Calculated properties

2H-AlN, defect pair of magnesium incorporated on the aluminum sublattice and zinc incorporated on the aluminum sublattice, charge -1, spin 1/2, about Cs symmetry, nucleus: N with 3 Al at 1.85 to 1.86 Å and 1 Mg at 2.07 Å, 3.15 Å from the atom with the most spin; DFT-HSE06; isotropic part of the nitrogen-14 hyperfine tensor 3.74 MHz; ¹⁴N dipolar HFCC A_dip (A∥ = A_iso + 2A_dip) 3.08 MHz; ¹⁴N quadrupole coupling constant e²qQ/h -0.34 MHz; quadrupole asymmetry parameter 0.77; atomic spin population (Voronoi partitioning) 0.056 electrons; l = 0 projected spin population in the atom's PAW sphere 0.002 electrons
h-BN, defect pair of antisite nitrogen on the boron sublattice and an interstitial hydrogen atom, at the measured lattice, charge -2, spin 1/2, about C1 symmetry, nucleus: N with 1 N at 1.35 Å and 2 B at 1.50 to 1.56 Å, part of the defect and with the most spin; r2SCAN on HSE06 geometries (remark: in a test radical the isotropic part was over 25% off the all-electron value); isotropic part of the nitrogen-14 hyperfine tensor 37.0 MHz; ¹⁴N dipolar HFCC A_dip (A∥ = A_iso + 2A_dip) 28.6 MHz
α-GaN, defect pair of magnesium incorporated on the gallium sublattice and an interstitial fluorine atom, charge -1, spin 1/2, about Cs symmetry, nucleus: N with 3 Ga at 1.89 to 1.95 Å, with the most spin; DD-PBE0 on HSE06 geometries; isotropic part of the nitrogen-14 hyperfine tensor 29.7 MHz; ¹⁴N dipolar HFCC A_dip (A∥ = A_iso + 2A_dip) 38.0 MHz; ¹⁴N quadrupole coupling constant e²qQ/h 3.91 MHz; atomic spin population (Voronoi partitioning) 0.783 electrons
β-Si3N4 (P63/m), Pd on Si's site, charge +1, spin 1/2, about Cs symmetry, nucleus: N with 2 Si at 1.75 Å and 1 Pd at 1.83 Å, 1.83 Å from the atom with the most spin; DD-PBE0 on HSE06 geometries; isotropic part of the nitrogen-14 hyperfine tensor 9.57 MHz; ¹⁴N dipolar HFCC A_dip (A∥ = A_iso + 2A_dip) 11.9 MHz; ¹⁴N quadrupole coupling constant e²qQ/h -1.70 MHz; atomic spin population (Voronoi partitioning) 0.029 electrons
sinoite (Si2N2O), cobalt incorporated on the silicon sublattice, charge -2, spin 3/2, about C1 symmetry, nucleus: N with 2 Si at 1.65 Å and 1 Co at 1.96 Å, 1.96 Å from the atom with the most spin, the higher in isotropic coupling's size of 2 such; DFT-HSE06; isotropic part of the nitrogen-14 hyperfine tensor 5.08 MHz; ¹⁴N dipolar HFCC A_dip (A∥ = A_iso + 2A_dip) 0.84 MHz; ¹⁴N quadrupole coupling constant e²qQ/h -1.26 MHz; quadrupole asymmetry parameter 0.87; atomic spin population (Voronoi partitioning) 0.055 electrons; l = 0 projected spin population in the atom's PAW sphere 0.005 electrons